Calculated properties

- RbPH2 (P21/m), element: Rb: PBEsol, harmonic frequency of the lowest optical phonon at the zone's centre by PBEsol (negative if imaginary) 37 cm⁻¹, highest phonon at Γ without the LO shift by PBEsol 2257 cm⁻¹, lowest phonon among the waves that double the cell (negative if imaginary) by PBEsol 22 cm⁻¹, most imaginary phonon (negative, or 0 if there is none) by PBEsol 0 cm⁻¹, top of the phonon spectrum by PBEsol 2262 cm⁻¹, mean phonon frequency by PBEsol 571 cm⁻¹